With HSE06, we obtain for a regular Si-O bond near the interface of SiO2 on the polar faces of 4H-SiC (model 3) (0.2 Å into the amorphous SiO2 from interface 1, the Si face, (0001), of 4H-SiC against SiO2, total charge 0, reaction: Si-O + H2O → Si-OH + H-O) (remark: one path at one site in one model; a route with other bond changes is lower; an end point may not be fully relaxed; HSE06 and r2SCAN have different tops; r2SCAN's zero-point terms may not suit the hybrids; not checked against measurements) a saddle-point energy relative to the neutral site and H₂O at infinite separation of 1.52 eV.
With HISS, we obtain for an O vacancy near the SiO₂/polar-Al₀.₂₅Ga₀.₇₅N interfaces (3.0 Å into the amorphous SiO2 from interface 1, the metal face, (0001), of Al0.25Ga0.75N against SiO2, total charge 0, reaction: Si-Si + H2O → Si-OH + H-Si) (remark: one path at one site in one model; may include a change elsewhere in the stack; more than one step, with one saddle converged; not checked against measurements) a saddle-point energy relative to the neutral site and H₂O at infinite separation of 2.29 eV.